DFT results

crystal & case & method & remark & result \\
\hline
CH$_3$N(CH$_3$)CHC(CH$_2$)O* on Cu(111) & - & rev-vdW-DF2 & this method missed its lab check & formation energy relative to CH$_4$(g), H$_2$O(g), NH$_3$(g) and H$_2$(g) 5.57 eV \\
CH3O adsorbed on Mo(110) precovered with 5.3 Br per nm² & 1.12 nm² cell & RPBE//rev-vdW-DF2 & the same calculation in rev-vdW-DF2 missed its lab check on clean surfaces; the layer rearranges into a higher form than its reference, and a lower one may exist & E$_{form}$ (ref. CH$_4$(g), H$_2$O(g), H$_2$(g)) 0.83 eV; adsorption energy difference from the bare surface (positive if weaker) 0.52 eV \\
one F atom replacing one O atom in a-Ga$_2$O$_3$ & on a threefold O site with Ga neighbors at 1.83, 1.91 and 1.92 Å in the pristine host, Fermi energy at the conduction band edge, with respect to ½F$_2$ and ½O$_2$ & HSE06 & a learned potential made the glass; not checked against measurements; one site in one model; the ion has left its site, so it's more like an interstitial near a neutral vacancy & energy required to form the defect in charge state -1 0.56 eV \\
single Si vacancy in the near-interface region of SiO$_2$ on (110)-oriented Si & 4-fold Si-coordinated site in Si, 2.9 Å away from interface 1, E$_F$ = E$_V$(Si), μ from elemental Si & r2SCAN & one site in one model; not checked against measurements & formation energy of the 0 charge state 3.63 eV; formation energy of the -1 charge state 4.11 eV \\